Calculated properties

Q: What does transition-state theory on r2SCAN+rVV10 (no better than guessing on published processes) give for the initial uptake of dicarbonyl(methylcyclopentadienyl)(nitrosyl)molybdenum with no inhibitor on pristine Mo(110) compared to a-TiO₂ with a surface OH density of 4.1 per nm² (precursor partial pressure 10 Pa) (remark: this method missed its lab check on sticking probabilities; first steps on ideal surfaces, not a film's selectivity; one patch of a glass that a learned potential made; this approach missed its lab check on selectivity; uptake on Mo(110) may be too high)?
A: The log10 of the uptake rate on Mo(110) over that on TiO2 (150 °C) is 8.4, the log10 of the uptake rate on Mo(110) over that on TiO2 (250 °C) is 7.0 and the log10 of the uptake rate on Mo(110) over that on TiO2 (350 °C) is 6.3.